When the gas-phase dissociative ionization e⁻ + ZnH(NH2) → Zn(NH2) + H⁺ + 2 e⁻ is calculated with CCSD(T)//ωB97X-D3(BJ) (remark: not checked against measurements), the thermochemical threshold energy at 0 K is 17.12 eV. When the gas-phase reaction AlH2Ph → AlH2 + Ph is calculated with PBE0-D3(BJ), the Al-C distance to the leaving ligand in the reactant is 1.939 Å, the total Wiberg-Mayer bond order to the leaving ligand is 0.85, the relaxed force constant of the bond that breaks is 249 N/m, the Bader charge on the leaving ligand in the reactant is -0.76 e and the electronic dissociation energy to unrelaxed fragments is 401 kJ/mol. We ran PBEsol (partly with r2SCAN force constants) + T-matrix and Boltzmann transport on Sn on As's site in zinc-blende AlAs (space group F-43m) (charge -1, no free-carrier scattering, 1e20 defects/cm³) (remark: the same calculation in r2SCAN missed its lab check on dopants that give free carriers; the defect's scattering is probably a little low) and found that its mean phonon-defect scattering rate from the force-constant change alone (0.5 THz) is 0.010 ns⁻¹, its mean phonon-defect scattering rate from the force-constant change alone (1 THz) is 0.19 ns⁻¹, its mean phonon-defect scattering rate from the force-constant change alone (1.5 THz) is 1.5 ns⁻¹, its mean phonon-defect scattering rate from the force-constant change alone (2 THz) is 24 ns⁻¹, its mean phonon-defect scattering rate from the force-constant change alone (3 THz) is 50 ns⁻¹ and its mean phonon-defect scattering rate from the force-constant change alone (4 THz) is 43 ns⁻¹. When CaPdSi (space group P21/c) (r2SCAN structure, axes b < a < c) is calculated with r2SCAN with spin–orbit coupling + Boltzmann transport with a constant mean free path (remark: not checked against measurements), the transverse orbital magnetoresistance Δρ/ρ (averaged over three axes, with field times mean free path at 100 T nm) is 1.9 %, the transverse orbital magnetoresistance Δρ/ρ (averaged over three axes, with field times mean free path at 1000 T nm) is 52 %, the longitudinal orbital magnetoresistance Δρ/ρ (averaged over three axes, with field times mean free path at 100 T nm) is 0.81 % and the longitudinal orbital magnetoresistance Δρ/ρ (averaged over three axes, with field times mean free path at 1000 T nm) is 18 %. We ran transition-state theory on r2SCAN-D4//PBE0-D3(BJ) on the gas-phase reaction InBr3 + H2S → InBr2(SH) + HBr (remark: not checked against measurements; the saddle lies below the separated products; the barrier from the reactants' complex may be much higher) and found that its log10 of the rate per molecule in s⁻¹ under 100 Pa of the co-reactant (200 °C) is 2.2, its log10 of the rate per molecule in s⁻¹ under 100 Pa of the co-reactant (300 °C) is 2.3 and its log10 of the rate per molecule in s⁻¹ under 100 Pa of the co-reactant (400 °C) is 2.4. We ran r2SCAN+rVV10 on a full inhibitor layer of butyltrihydroxysilane (bound by Si(nBu)(OH)3 → SiC4H11O3* + ½ H2) on bare Mo(110) (1.54 nm² cell, 5.2 molecules per nm²) (remark: its electronic state is in doubt; some protons have moved) and found that its mean length of the O-Mo bonds to the surface is 2.24 Å, its mean Bader charge of a molecule's largest adsorbed fragment is -0.69 e and its change in the cell's dipole moment from the uninhibited surface (positive if its positive end points outward) is 1.86 e Å. We ran rev-vdW-DF2 on hydrogen adatom on the (211) surface of rhodium (remark: this method missed its lab check) and found that its formation energy (against H2(g)) is -0.56 eV. When Si–C bond cleavage by aqueous F⁻ in the low-k organosilicate cluster model SiF3-CH3 (plus 4 explicit H2O, etchant conc. 1 M, proceeding associatively) is calculated with ωB97M-V/SMD//B3LYP-D4 (remark: this method missed its lab check), the gas-phase electronic part of the Gibbs energy barrier at 25 °C is 167.9 kJ/mol, the continuum solvation part of the Gibbs energy barrier at 25 °C is -41.0 kJ/mol, the zero-point part of the Gibbs energy barrier at 25 °C is -11.0 kJ/mol, the thermal enthalpy part of the Gibbs energy barrier at 25 °C is -3.4 kJ/mol and the entropic (-TΔS) part of the Gibbs energy barrier at 25 °C is 9.1 kJ/mol.